DFT results

Within ωB97X-D3(BJ), Rh(CH₂CHCH₂)₃ + Si₂H₆ → RhH(CH₂CHCH₂)₂ + CH₂CHCH₂SiH₂SiH₃ (gas-phase ligand exchange) is found to have a Rh-H distance (new bond in the first product) of 1.52 Å, a Rh-H Mayer bond order (new bond in the first product) of 0.86, a Hirshfeld charge on the Rh in the first product of 0.29 e, a Si-C distance (new bond in the second product) of 1.89 Å, a Si-C Mayer bond order (new bond in the second product) of 1.04 and a Hirshfeld charge on the Si at the reaction site in the second product of 0.23 e.
gaseous RhH(PF3)3 (name: hydridotris(trifluorophosphine)rhodium) was studied in ωB97X-D3(BJ), where its Rh-H distance equals 1.617 Å, its shortest Rh-P distance (center to ligand) equals 2.193 Å, its longest Rh-P distance (center to ligand) equals 2.198 Å, its smallest H-Rh-P angle equals 78 degrees, its largest H-Rh-P angle equals 178 degrees and its smallest P-Rh-P angle equals 100 degrees.
Within ωB97X-D3(BJ), gaseous RhH(CO)4⁺ (doublet, cation of: tetracarbonylhydridorhodium) is found to have a Rh-H distance of 1.556 Å, a shortest Rh-C distance (center to ligand) of 1.997 Å, a longest Rh-C distance (center to ligand) of 2.098 Å, a smallest C-Rh-C angle of 96 degrees, a largest C-Rh-C angle of 159 degrees and a smallest C-Rh-H angle of 82 degrees.
Within ωB97X-D3(BJ), the gas-phase insertion RhH(CO)4 + SiH2 → Rh(SiH3)(CO)4 is found to have a Rh-H distance (reacting bond in the first reactant) of 1.58 Å, a Rh-H Mayer bond order (reacting bond in the first reactant) of 0.78 and a Hirshfeld charge on the Rh in the first reactant of 0.16 e.
the transition state for the insertion reaction RhH(CO)₄ + SiH₂ → Rh(SiH₃)(CO)₄ in the gas phase (2-step reaction in the singlet state, step 1) was studied in ωB97X-D3(BJ), where its Rh-H distance (bond that the reaction breaks) equals 1.60 Å, its Rh-H Mayer bond order (bond that the reaction breaks) equals 0.71, its Rh-Si distance (bond that the reaction forms) equals 2.81 Å, its Rh-Si Mayer bond order (bond that the reaction forms) equals 0.38, its Si-H distance (bond that the reaction forms) equals 2.13 Å and its Si-H Mayer bond order (bond that the reaction forms) equals 0.14.
RhCl(CO)₂ + SiH(CH₃)₃ → RhH(CO)₂ + SiCl(CH₃)₃ (gas-phase ligand exchange) was studied in ωB97X-D3(BJ), where its Rh-H distance (new bond in the first product) equals 1.52 Å, its Rh-H Mayer bond order (new bond in the first product) equals 0.92, its Hirshfeld charge on the Rh in the first product equals 0.08 e, its Si-Cl distance (new bond in the second product) equals 2.08 Å, its Si-Cl Mayer bond order (new bond in the second product) equals 1.09 and its Hirshfeld charge on the Si in the second product equals 0.39 e.
the gas-phase ligand exchange Rh(Me-amd)(CO)2 + AlH3 → RhH(CO)2 + AlH2(Me-amd) (Me-amd: N,N'-dimethylacetamidinate) was studied in ωB97X-D3(BJ), where its Rh-H distance (new bond in the first product) equals 1.52 Å, its Rh-H Mayer bond order (new bond in the first product) equals 0.92, its Hirshfeld charge on the Rh in the first product equals 0.08 e, its Al-N distance (new bond in the second product) equals 1.93 Å, its Al-N Mayer bond order (new bond in the second product) equals 1.31 and its Hirshfeld charge on the Al in the second product equals 0.39 e.
an intermediate in the gas-phase oxidative addition of SiH₄ to RhCl₃ to give RhH(SiH₃)Cl₃ (singlet state, after bond formation but before bond cleavage) was studied in ωB97X-D3(BJ), where its Rh-H distance (additional bond between the two reactants) equals 1.83 Å, its Rh-H Mayer bond order (additional bond between the two reactants) equals 0.28 and its total Hirshfeld charge on the first reactant's atoms equals -0.22 e.
Within ωB97X-D3(BJ), gaseous RhH(PF3)2⁺ (doublet, cation of: hydridobis(trifluorophosphine)rhodium) is found to have a Rh-H distance of 1.511 Å, a Rh-P distance (center to ligand) of 2.303 Å, a H-Rh-P angle of 83 degrees and a P-Rh-P angle of 165 degrees.
the gas-phase ligand exchange Rh(CH2CHCH2)3 + AlH3 → RhH(CH2CHCH2)2 + AlH2(CH2CHCH2) was studied in ωB97X-D3(BJ), where its Rh-H distance (new bond in the first product) equals 1.52 Å, its Rh-H Mayer bond order (new bond in the first product) equals 0.86, its Hirshfeld charge on the Rh in the first product equals 0.29 e, its Al-C distance (new bond in the second product) equals 2.01 Å, its Al-C Mayer bond order (new bond in the second product) equals 1.56 and its Hirshfeld charge on the Al in the second product equals 0.39 e.
gaseous RhH(PF3)⁺ (doublet, cation of: hydrido(trifluorophosphine)rhodium) was studied in ωB97X-D3(BJ), where its Rh-H distance equals 1.510 Å, its Rh-P distance equals 2.155 Å and its H-Rh-P angle equals 78 degrees.
Within ωB97X-D3(BJ), the gas-phase ligand exchange Rh(acac)(cod) + AlH3 → RhH(cod) + AlH2(acac) (acac: acetylacetonate, cod: 1,5-cyclooctadiene) is found to have a Rh-H distance (new bond in the first product) of 1.59 Å, a Rh-H Mayer bond order (new bond in the first product) of 0.89, a Hirshfeld charge on the Rh in the first product of 0.26 e, a Al-O distance (new bond in the second product) of 1.84 Å, a Al-O Mayer bond order (new bond in the second product) of 1.38 and a Hirshfeld charge on the Al in the second product of 0.41 e.
Within ωB97X-D3(BJ), gaseous RhH(PF3) (name: hydrido(trifluorophosphine)rhodium) is found to have a Rh-H distance of 1.521 Å, a Rh-P distance of 2.046 Å and a H-Rh-P angle of 79 degrees.
Within ωB97X-D3(BJ), gaseous RhH(CO)3⁻ (doublet, anion of: tricarbonylhydridorhodium) is found to have a Rh-H distance of 1.585 Å, a Rh-C distance (center to ligand) of 1.909 Å, a C-Rh-C angle of 120 degrees and a C-Rh-H angle of 90 degrees.
the reactant complex of the gas-phase abstraction RhCl3 + H → RhCl2 + HCl (doublet) was studied in ωB97X-D3(BJ), where its Rh-H distance (additional bond between the two reactants) equals 1.48 Å, its Rh-H Mayer bond order (additional bond between the two reactants) equals 0.91, its total Hirshfeld charge on the first reactant's atoms equals -0.03 e and its net spin population on the first reactant's atoms equals 1.02.